Task: estimate the r²SCAN result for Cr at the Σ13 (431)[-111] symmetric tilt grain boundary in bcc Mo (substituting for Mo 3.5 Å from the boundary plane, one solute atom per 1.01 nm²) (remark: this method missed its lab check).
Answer: energy of the segregated solute minus that of the solute on a substitutional site in bulk Mo 0.07 eV

Task: estimate the r²SCAN result for interfacial P at coincident Mo(110)/Ti(0001) (one solute per 1.05 nm² of interface, lattice-matched at 15:14 surface cells with a 0.4° twist, mismatch strain of 1.4% and -0.6% taken up by Ti) (remark: not checked against measurements; an idealized interface, with no sites tried inside the Ti; the partner has distorted).
Answer: ΔE_seg for the most stable segregation site, bulk Mo substitutional reference (negative = attractive) -2.78 eV